Simulation summary

Zn₂Cd₂SSeTe₂ in Pmm2, No. 25 by PBE => shear modulus (Hill average) 18.54 GPa, Young's modulus (Hill average) 48.98 GPa, highest zone-centre vibration of the computed cell 254.2 cm⁻¹, energy of mixing from Cd4SSeTe2 and Zn4SSeTe2 in the Pmm2 structure 12.65 meV/atom, Poisson's ratio (Hill average) 0.321, longitudinal speed of sound in a polycrystal 3.663 km/s
TaNbC2 in P-6 by PET-OMat-S (machine-learned potential) (remark: doubtful: the cell's symmetry or starting geometry may have kept it from a lower structure) => shear modulus (Hill average) 123.3 GPa, Young's modulus (Hill average) 318.0 GPa, elastic constant C11 382.4 GPa, elastic constant C12 191.8 GPa, elastic constant C13 138.1 GPa, elastic constant C33 586.9 GPa
In$_2$HfSiO$_7$ in #8 by SevenNet-l3i5+D3(BJ) (machine-learned potential) => shear modulus (Hill average) 39.64 GPa, Young's modulus (Hill average) 106.2 GPa, highest zone-centre vibration of the computed cell 1009 cm⁻¹, energy of mixing from In2Hf2O7 and In2Si2O7 in the C2/m structure 5.045 meV/atom, Poisson's ratio (Hill average) 0.339, longitudinal speed of sound in a polycrystal 5.193 km/s
W$_2$GeSi$_3$ in #38 by PET-MAD-S 1.6 (machine-learned potential) => shear modulus (Hill average) 163.6 GPa, Young's modulus (Hill average) 383.0 GPa
Zn2SeS in P-4m2 by Stillinger-Weber (force field) => shear modulus (Hill average) 35.23 GPa, Young's modulus (Hill average) 92.76 GPa, elastic constant C11 122.0 GPa, elastic constant C12 55.13 GPa, elastic constant C13 69.56 GPa, elastic constant C33 127.8 GPa
ScAlO$_3$ in #161 by rigid-ion Morse (force field) => shear modulus (Hill average) 106.2 GPa, Young's modulus (Hill average) 272.9 GPa, elastic constant C11 408.2 GPa, elastic constant C12 170.7 GPa, elastic constant C13 119.4 GPa, elastic constant C33 302.5 GPa; vs observed: ScAlO3 (perovskite, Pnma): shear modulus = 140 GPa (isotropic aggregate)
SnPb5C2Ge4 in C2 by PET-OMAD-S (machine-learned potential) => shear modulus (Hill average) 19.10 GPa, Young's modulus (Hill average) 50.88 GPa, highest zone-centre vibration of the computed cell 444.1 cm⁻¹, energy of mixing from Sn3CGe2 and Pb3CGe2 in the I-4m2 structure -3.988 meV/atom
MgZnSe$_2$ in #186 by PBE => shear modulus (Hill average) 19.77 GPa, Young's modulus (Hill average) 52.38 GPa, elastic constant C11 77.69 GPa, elastic constant C12 39.06 GPa